Task: estimate the result of a mean-field microkinetic model on r2SCAN+rVV10//rev-vdW-DF2 (worse than guessing on published processes) for thermal ALD of TiSi2 on Si/Ti-terminated C54-TiSi2(131) (axes a < b < c) from Ti(N(CH3)2)3Cp, then SiHCl3, then H2 (doses: 10 Pa for 2 s then 100 Pa for 10 s then 100 Pa for 10 s, with 5 s purges) (remark: this model missed its lab check; the precursor already loosens a ligand as it lands; the model has no sink for the precursor's carbon, so any that stays limits growth; some by-products' volatility is assumed; saturation is unsure, as dense layers rebuild the surface; no growth of TiSi2, with solid Si3N4 favoured; that may be false, as this functional puts deposition too far uphill).
Answer: net areal density of Si atoms added per cycle at 200 °C 0.00 atoms/nm², net areal density of Ti atoms added per cycle at 200 °C 0.00 atoms/nm², net areal density of Si atoms added per cycle at 300 °C 0.022 atoms/nm² and net areal density of Ti atoms added per cycle at 300 °C 0.010 atoms/nm²